Computed values

| Crystal | Space group | Case | Theory | Remark | Result |
|---|---|---|---|---|---|
| interstitially incorporated Pt in amorphous InGaZnO<sub>4</sub> | - | mean of per-cell minimum-energy sites | PBEsol on r2SCAN geometries | not checked against measurements; a learned potential made the glass | transition level above valence band (+4/+2) 0.04 eV |
| baddeleyite-type HfO<sub>2</sub> | - | complex formed by Hf-site Ta and Hf-site Ba, μ<sub>tot</sub>(q = -1) = 0 μB, μ<sub>tot</sub>(q = -2) = 1 μB | r²SCAN | this method missed its lab check | transition level above valence band (-1/-2) 4.23 eV; transition level below conduction band (-1/-2) 0.36 eV |
| α-quartz SiO<sub>2</sub> | P3<sub>2</sub>21 | complex formed by Si-site Sn and Si-site P, total magnetic moment 1 μB for q = 0 and 0 μB for q = -1, metastable configuration at q = -1 | DD-r2SCAN | - | transition level above valence band (0/-1) 7.13 eV; transition level below conduction band (0/-1) 3.45 eV |
| wurtzite AlN | P6<sub>3</sub>mc | complex formed by Al-site Ti and Al-site Ca, global-minimum configuration found for each charge state | DD-r2SCAN | its two charges lie on unlike sites or axes; not checked against measurements | transition level above valence band (0/-1) 4.63 eV; pressure coefficient of the transition level's height above the valence band (0/-1) 18 meV/GPa; pressure coefficient of the transition level's depth below the conduction band (0/-1) 26 meV/GPa |